1. an N dangling bond (backed by three Ga) near the interface of SiO2 on the polar faces of Al0.25Ga0.75N, 0.9 Å into the Al0.25Ga0.75N from interface 2, the N face, (000-1), of Al0.25Ga0.75N against SiO2, total charge 0, reaction: N-H + H′2 → N-H′ + HH′: r2SCAN (remark: one path at one site in one model; not checked against measurements) energy of the initial state relative to the neutral passivated site alone and H2 in the gas -0.04 eV, energy of the transition state relative to the neutral passivated site alone and H2 in the gas 2.45 eV, energy of the final state relative to the neutral passivated site alone and H2 in the gas -0.04 eV